{"formula": "TaNbC2", "sg": "P-6m2", "case": "(11-20) surface, 7.3 Å film", "xc": "LDA", "avg. NN distance r_NN [Å]": 2.057, "vertical distance between the film's topmost and bottommost nuclei [Å]": 5.915, "shortest interatomic contact [Å]": 2.000}
{"formula": "ZnTe", "sg": "P6422", "case": "(10-10) surface, 9.9 Å film", "xc": "GGA-PBEsol", "avg. NN distance r_NN [Å]": 2.604, "vertical distance between the film's topmost and bottommost nuclei [Å]": 7.761, "shortest interatomic contact [Å]": 2.557}